DFT results

Ba2PbSnF8 (P4mm)
functional: HSE06@PBE
calculated smallest direct gap: 4.434 eV